{"formula": "bare W(110) vs. a-SiO2 (4.1 OH/nm²)", "case": "initial uptake of dichlorobis(cyclopentadienyl)hafnium after the inhibitor acetylacetone (enol) (100 Pa; a layer with a one-molecule gap in each cell wherever it stays), 10 Pa precursor partial pressure", "xc": "transition-state theory on r2SCAN+rVV10 (no better than guessing on published processes)", "remark": "this method missed its lab check on sticking probabilities; first steps on ideal surfaces, not a film's selectivity; one patch of a glass that a learned potential made; the reference surface relaxed to a lower form; the slab has a lower form; this approach missed its lab check on selectivity; uptake on SiO2 may be too low; uptake on W(110) may be too high", "lg of the substrate-to-substrate uptake rate ratio, W(110) divided by SiO2, T = 250 °C": 3.0}